First-principles data

Within ωB97M-V/SMD//B3LYP-D4, the transformation of HF plus SiF<sub>3</sub>(SiH<sub>2</sub>PH<sub>2</sub>) into SiF<sub>4</sub> plus SiH<sub>3</sub>(PH<sub>2</sub>) under aqueous conditions (undissociated molecules at 1 mol/L in pure water, no explicit solvent) (remark: checked against only a few measurements; the continuum hydrates HF too weakly) is found to have a Gibbs free energy of reaction at 25 °C of -130.0 kJ/mol and a Δ<sub>r</sub>E (electronic) of -120.9 kJ/mol. the reaction SiF<sub>3</sub>(Ge(GeH<sub>3</sub>)<sub>3</sub>) + H<sub>2</sub>O → SiF<sub>3</sub>(OH) + GeH(GeH<sub>3</sub>)<sub>3</sub> in aqueous solution (undissociated molecules at 1 mol/L in pure water, no explicit solvent) was studied in ωB97M-V/C-PCM//B3LYP-D4 (remark: checked against only a few measurements), where its Gibbs free energy of reaction at 25 °C equals -99.3 kJ/mol. the aqueous reaction Br2 + AlCl2(SbH2)(H2O) → SbH2Br + AlBrCl2(H2O) (undissociated molecules at 1 mol/L in pure water, no explicit solvent) was studied in r2SCAN-D4/SMD//B3LYP-D4 (remark: checked against only a few measurements), where its Gibbs free energy of reaction at 25 °C equals -298.0 kJ/mol. Within LC-ωPBE-D3(BJ)/SMD//B3LYP-D4, the transformation of H<sub>2</sub>O<sub>2</sub> plus SiH<sub>2</sub>(OH)<sub>2</sub> into H<sub>2</sub>O plus SiH(OH)<sub>3</sub> under aqueous conditions (undissociated molecules at 1 mol/L in pure water, no explicit solvent) (remark: checked against only a few measurements) is found to have a Gibbs free energy of reaction at 25 °C of -449.0 kJ/mol. Within ωB97M-V/C-PCM//B3LYP-D4, the aqueous reaction H2O + H16GeOSi9 (SMILES [OH][Ge]12[SiH2][SiH]3[SiH2][SiH]([SiH2][SiH]([SiH2]3)[SiH2]1)[SiH2]2) → H18GeO2Si9 (SMILES [OH][Ge]1([OH])[SiH2][SiH]2[SiH2][SiH]([SiH3])[SiH2][SiH]([SiH2]2)[SiH2]1) (undissociated molecules at 1 mol/L in pure water, no explicit solvent) (remark: checked against only a few measurements) is found to have a Gibbs free energy of reaction at 25 °C of 13.1 kJ/mol. Within LC-ωPBE-D3(BJ)/SMD//B3LYP-D4, the reaction H<sub>2</sub>O + Al(OH)<sub>2</sub>(NHAlF<sub>2</sub>(H<sub>2</sub>O))(H<sub>2</sub>O) → Al(OH)<sub>2</sub>(NH<sub>2</sub>)(H<sub>2</sub>O) + AlF<sub>2</sub>(OH)(H<sub>2</sub>O) in water (undissociated molecules at 1 mol/L in pure water, no explicit solvent) (remark: checked against only a few measurements) is found to have a Gibbs free energy of reaction at 25 °C of -26.4 kJ/mol. the formation of SiF(NHSiH<sub>3</sub>)<sub>2</sub>(OC(O)(CH<sub>3</sub>)) and SiH<sub>3</sub>(NH<sub>2</sub>) from CH<sub>3</sub>COOH and SiF(NHSiH<sub>3</sub>)<sub>3</sub> in water (undissociated molecules at 1 mol/L in pure water, no explicit solvent) was studied in PBE0-D3(BJ)/SMD//B3LYP-D4 (remark: checked against only a few measurements), where its Gibbs free energy of reaction at 25 °C equals -5.3 kJ/mol. Within LC-ωPBE-D3(BJ)/SMD//B3LYP-D4, the aqueous reaction H3PO4 + ZrF3(OSi(OH)3) → ZrF3(OP(O)(OH)2) + Si(OH)4 (undissociated molecules at 1 mol/L in pure water, no explicit solvent) (remark: checked against only a few measurements) is found to have a Gibbs free energy of reaction at 25 °C of -6.7 kJ/mol. the transformation of NH<sub>2</sub>OH plus SiH<sub>4</sub> into SiH<sub>3</sub>(ONH<sub>2</sub>) plus H<sub>2</sub> under aqueous conditions (undissociated molecules at 1 mol/L in pure water, no explicit solvent) was studied in DLPNO-CCSD(T)/CBS//B3LYP-D4 plus ωB97M-V/SMD solvation (remark: checked against only a few measurements), where its Gibbs free energy of reaction at 25 °C equals -46.7 kJ/mol. Within ωB97M-V/SMD//B3LYP-D4, the solution-phase reaction Si(OH)<sub>3</sub>(OCH<sub>3</sub>) + H<sub>3</sub>PO<sub>4</sub> → CH<sub>3</sub>OH + Si(OH)<sub>3</sub>(OP(O)(OH)<sub>2</sub>) with water as the solvent (undissociated molecules at 1 mol/L in pure water, no explicit solvent) (remark: checked against only a few measurements) is found to have a Gibbs free energy of reaction at 25 °C of -1.9 kJ/mol and a Δ<sub>r</sub>E (electronic) of -9.9 kJ/mol. the process HCl + Al(NH2)2(NH3)(NHAl(NH2)2(NH3)) → AlCl(NH2)2(NH3) + Al(NH2)3(NH3) in the aqueous phase (non-ionized species at 1 mol·L⁻¹ in pure water, solvent not modeled explicitly) was studied in r2SCAN-D4/SMD//B3LYP-D4 (remark: checked against only a few measurements), where its Gibbs free energy of reaction at 25 °C equals -97.3 kJ/mol. the aqueous reaction Br2 + Si(OH)2(SiH3)2 → SiBr(OH)2(SiH3) + SiH3Br (undissociated molecules at 1 mol/L in pure water, no explicit solvent) was studied in ωB97M-V/C-PCM//B3LYP-D4 (remark: checked against only a few measurements), where its Gibbs free energy of reaction at 25 °C equals -307.1 kJ/mol. Within ωB97M-V/SMD//B3LYP-D4, the aqueous reaction H2O + Si(OH)3(SiF3) → SiH(OH)3 + SiF3(OH) (undissociated molecules at 1 mol/L in pure water, no explicit solvent) (remark: checked against only a few measurements) is found to have a Gibbs free energy of reaction at 25 °C of -135.2 kJ/mol and a Δ<sub>r</sub>E (electronic) of -116.9 kJ/mol. the aqueous reaction NH2OH + H16O2Si10 (SMILES O[Si]1(O)[SiH]2[SiH2][SiH]3[SiH2][SiH]([SiH2]2)[SiH2][SiH]1[SiH2]3) → H19NO3Si10 (SMILES NO[Si](O)(O)[SiH]1[SiH2][SiH]2[SiH2][SiH2][SiH2][SiH]([SiH2]2)[SiH2]1) (undissociated molecules at 1 mol/L in pure water, no explicit solvent) was studied in LC-ωPBE-D3(BJ)/SMD//B3LYP-D4 (remark: checked against only a few measurements), where its Gibbs free energy of reaction at 25 °C equals -50.4 kJ/mol. Within ωB97M-V/C-PCM//B3LYP-D4, the transformation of SiF<sub>3</sub>(CH<sub>2</sub>Cl) plus H<sub>2</sub>O into CH<sub>3</sub>Cl plus SiF<sub>3</sub>(OH) under aqueous conditions (undissociated molecules at 1 mol/L in pure water, no explicit solvent) (remark: checked against only a few measurements) is found to have a Gibbs free energy of reaction at 25 °C of -118.5 kJ/mol. the aqueous reaction HF + Cd(OH)(TeH)(H2O)2 → CdF(OH)(H2O)2 + TeH2 (undissociated molecules at 1 mol/L in pure water, no explicit solvent) was studied in ωB97M-V/SMD//B3LYP-D4 (remark: checked against only a few measurements; the continuum hydrates HF too weakly), where its Gibbs free energy of reaction at 25 °C equals 54.8 kJ/mol and its Δ<sub>r</sub>E (electronic) equals 67.6 kJ/mol.